According to GGA-PBEsol, IrCoNi2Si4 (Pm) (-1.2% biaxial strain in the (001) plane) has a d_max from Co to its first coordination shell of 2.794 Å and a perpendicular strain ε⊥ along the (001) normal of 1.222 %.